{"compound": "Co/Si-terminated CoSi₂(110) with adsorbed PH₃", "method": "rev-vdW-DF2", "remark": "this method missed its lab check on binding energies", "harmonic free energy of adsorption at 10 Pa (200 °C) [eV]": -0.19, "harmonic free energy of adsorption at 10 Pa (300 °C) [eV]": 0.04, "harmonic free energy of adsorption at 10 Pa (400 °C) [eV]": 0.27}
{"compound": "Al(N(CH₃)₂)2F adsorbed on the Al-terminated Al₃Ti(110) surface", "method": "RPBE//rev-vdW-DF2", "remark": "the same calculation in rev-vdW-DF2 missed its lab check on binding energies", "harmonic free energy of adsorption at 10 Pa (200 °C) [eV]": 0.16, "harmonic free energy of adsorption at 10 Pa (300 °C) [eV]": 0.48, "harmonic free energy of adsorption at 10 Pa (400 °C) [eV]": 0.80}
{"compound": "Si₃H₈ on (010)-oriented NiSi with a mixed Ni/Si terminating layer (crystal axes chosen so that b < a < c)", "method": "r²SCAN+rVV10//rev-vdW-DF2", "remark": "the same calculation in rev-vdW-DF2 missed its lab check on binding energies; an adsorbate has partly split; some starts fell apart, so it may be short-lived", "harmonic free energy of adsorption at 10 Pa (200 °C) [eV]": -0.48, "harmonic free energy of adsorption at 10 Pa (300 °C) [eV]": -0.19, "harmonic free energy of adsorption at 10 Pa (400 °C) [eV]": 0.10}
{"compound": "Al(C2H5)2Cp adsorbed on Al-terminated Al3Ta(110)", "method": "r²SCAN+rVV10//rev-vdW-DF2", "remark": "the same calculation in rev-vdW-DF2 missed its lab check on binding energies; some starts fell apart, so it may be short-lived", "harmonic free energy of adsorption at 10 Pa (200 °C) [eV]": 0.51, "harmonic free energy of adsorption at 10 Pa (300 °C) [eV]": 0.79, "harmonic free energy of adsorption at 10 Pa (400 °C) [eV]": 1.06}
{"compound": "chd adsorbed on Al-terminated RuAl(100)", "system": "chd: 1,3-cyclohexadiene", "method": "RPBE//rev-vdW-DF2", "remark": "the same calculation in rev-vdW-DF2 missed its lab check on binding energies", "harmonic free energy of adsorption at 10 Pa (200 °C) [eV]": 0.65, "harmonic free energy of adsorption at 10 Pa (300 °C) [eV]": 0.94, "harmonic free energy of adsorption at 10 Pa (400 °C) [eV]": 1.22}
{"compound": "AlCp adsorbed on Al-terminated γ-TiAl(110)", "method": "RPBE//rev-vdW-DF2", "remark": "the same calculation in rev-vdW-DF2 missed its lab check on binding energies", "harmonic free energy of adsorption at 10 Pa (200 °C) [eV]": -0.17, "harmonic free energy of adsorption at 10 Pa (300 °C) [eV]": 0.07, "harmonic free energy of adsorption at 10 Pa (400 °C) [eV]": 0.31}
{"compound": "adsorbed MoO₂ on Si-terminated tetragonal MoSi₂(112)", "method": "optB88-vdW//rev-vdW-DF2", "remark": "the same calculation in rev-vdW-DF2 missed its lab check on binding energies", "harmonic free energy of adsorption at 10 Pa (200 °C) [eV]": -4.51, "harmonic free energy of adsorption at 10 Pa (300 °C) [eV]": -4.22, "harmonic free energy of adsorption at 10 Pa (400 °C) [eV]": -3.93}
{"compound": "Ir(hfac)(CO)2 adsorbed on Ir(211)", "system": "hfac: hexafluoroacetylacetonate", "method": "RPBE//rev-vdW-DF2", "remark": "the same calculation in rev-vdW-DF2 missed its lab check on binding energies; some starts fell apart, so it may be short-lived", "harmonic free energy of adsorption at 10 Pa (200 °C) [eV]": -0.27, "harmonic free energy of adsorption at 10 Pa (300 °C) [eV]": 0.03, "harmonic free energy of adsorption at 10 Pa (400 °C) [eV]": 0.32}
{"compound": "CH2CCH2 adsorbed on Mo(321)", "method": "optB88-vdW//rev-vdW-DF2", "remark": "the same calculation in rev-vdW-DF2 missed its lab check on binding energies", "harmonic free energy of adsorption at 10 Pa (200 °C) [eV]": -1.55, "harmonic free energy of adsorption at 10 Pa (300 °C) [eV]": -1.27, "harmonic free energy of adsorption at 10 Pa (400 °C) [eV]": -1.00}
{"compound": "MoOBr adsorbed on Si-terminated Mo3Si(110)", "method": "r²SCAN+rVV10//rev-vdW-DF2", "remark": "the same calculation in rev-vdW-DF2 missed its lab check on binding energies", "harmonic free energy of adsorption at 10 Pa (200 °C) [eV]": -3.69, "harmonic free energy of adsorption at 10 Pa (300 °C) [eV]": -3.39, "harmonic free energy of adsorption at 10 Pa (400 °C) [eV]": -3.10}
{"compound": "surface-bound CH₂NH on aluminum-terminated θ-CuAl₂(001)", "method": "RPBE//rev-vdW-DF2", "remark": "the same calculation in rev-vdW-DF2 missed its lab check on binding energies", "harmonic free energy of adsorption at 10 Pa (200 °C) [eV]": -0.53, "harmonic free energy of adsorption at 10 Pa (300 °C) [eV]": -0.25, "harmonic free energy of adsorption at 10 Pa (400 °C) [eV]": 0.02}
{"compound": "cyclo[CH(CH3)CH2CH2CH2CH2] adsorbed on Sc/Si-terminated ScSi(010) (axes c < a < b)", "method": "rev-vdW-DF2", "remark": "this method missed its lab check on binding energies", "harmonic free energy of adsorption at 10 Pa (200 °C) [eV]": 0.64, "harmonic free energy of adsorption at 10 Pa (300 °C) [eV]": 0.90, "harmonic free energy of adsorption at 10 Pa (400 °C) [eV]": 1.16}
{"compound": "C₂H₂* on Si-terminated HfSi(210) (cell axes b < c < a)", "method": "RPBE//rev-vdW-DF2", "remark": "the same calculation in rev-vdW-DF2 missed its lab check on binding energies", "harmonic free energy of adsorption at 10 Pa (200 °C) [eV]": -0.35, "harmonic free energy of adsorption at 10 Pa (300 °C) [eV]": -0.09, "harmonic free energy of adsorption at 10 Pa (400 °C) [eV]": 0.17}
{"compound": "SiHCl3 adsorbed on Ru(0001)", "method": "r²SCAN+rVV10//rev-vdW-DF2", "remark": "the same calculation in rev-vdW-DF2 missed its lab check on binding energies; some starts fell apart, so it may be short-lived", "harmonic free energy of adsorption at 10 Pa (200 °C) [eV]": 0.39, "harmonic free energy of adsorption at 10 Pa (300 °C) [eV]": 0.63, "harmonic free energy of adsorption at 10 Pa (400 °C) [eV]": 0.87}
{"compound": "Al/Ir-terminated IrAl(110) with adsorbed H₂O", "method": "rev-vdW-DF2", "remark": "this method missed its lab check on binding energies", "harmonic free energy of adsorption at 10 Pa (200 °C) [eV]": 0.49, "harmonic free energy of adsorption at 10 Pa (300 °C) [eV]": 0.71, "harmonic free energy of adsorption at 10 Pa (400 °C) [eV]": 0.92}
{"compound": "WF3 adsorbed on Si-terminated tetragonal WSi2(112)", "method": "RPBE//rev-vdW-DF2", "remark": "the same calculation in rev-vdW-DF2 missed its lab check on binding energies; some starts fell apart, so it may be short-lived", "harmonic free energy of adsorption at 10 Pa (200 °C) [eV]": -1.41, "harmonic free energy of adsorption at 10 Pa (300 °C) [eV]": -1.12, "harmonic free energy of adsorption at 10 Pa (400 °C) [eV]": -0.83}